Computed values

According to HSE06, Hf on the Al site paired with an Al vacancy in AlN (charge +1, spin 3/2, about Cs symmetry, nucleus: N with 2 Al at 1.84 Å and 1 Hf at 1.96 Å, 3.27 Å from the atom with the most spin) (remark: the ground state is unsure) has an isotropic ¹⁴N hfcc of 5.77 MHz, a ¹⁴N anisotropic hyperfine constant b (A∥ = a + 2b) of 2.33 MHz, a ¹⁴N NQCC of -1.57 MHz, an EFG asymmetry parameter η of 0.86, a Voronoi spin population of the atom of 0.150 electrons and a s-orbital spin population in the atom's PAW sphere of 0.008 electrons.

At the PBEsol on HSE06 geometries level, Mn on Ga's site next to P on N's site in wurtzite GaN (P63mc) (charge 0, spin 2, about C3v symmetry, nucleus: N with 3 Ga at 1.92 to 1.94 Å and 1 Mn at 1.99 Å, 1.99 Å from the atom with the most spin, mean of 3 alike) shows an isotropic ¹⁴N hfcc of 0.69 MHz, a ¹⁴N anisotropic hyperfine constant b (A∥ = a + 2b) of -0.30 MHz, a ¹⁴N NQCC of -1.05 MHz and a Voronoi spin population of the atom of 0.089 electrons.